First-principles data

orthorhombic Ag₂CdGeS₂Se₂ in Fmm2 / MS2 (remark: doubtful: it includes the strain energy of another functional's geometry) / formation energy: -0.27 eV per atom
rhombohedral YAgSe₂ in R3̄m, keeping the ScAgSe₂ lattice / LAK / electron effective mass: 0.70 electron masses
cubic Rb₃NiH₆ in Fm3̄m / BLYP / volume: 17.7 Å³ per atom
C8O4S2 in Pnnm / r2SCAN+D3(BJ) / hole mass (harmonic mean over directions): 1.394 m_e
tetragonal TaRu₄Al₃ in P4/mmm / AM05 / volume: 13.8 Å³ per atom
orthorhombic HfRuGe in Pnma, biaxially strained by -0.5% in the (100) plane / r2SCAN / calculated band gap: 0.00 eV
monoclinic In₅GaP₃As₃ in Cm / MACE-MPA-0 (machine-learned potential) / lowest optical phonon at the zone centre (negative if imaginary): 47.63 cm⁻¹
Ba3NiO4 in R-3c / PET-OMat-S (machine-learned potential) / volume: 19.2 Å³ per atom
cubic Ir₃Si in Fm3̄m / r2SCAN+rVV10 / density of states within about 0.2 eV of the Fermi level: 1.315 states/eV per atom / mean Fermi velocity: 2.372 10⁵ m/s
monoclinic YbPt₅ in Cm / PBEsol / formation energy: -0.46 eV per atom
monoclinic Sc₃AsS₃ in P2₁/m / PBEsol / mean distance from the Sc site to its first shell of neighbours: 2.638 Å
monoclinic C₄H₄N₆S₂ in C2/c, at p = 2 GPa / rVV10 (remark: without LO-TO splitting) / highest zone-center phonon: 3183 cm⁻¹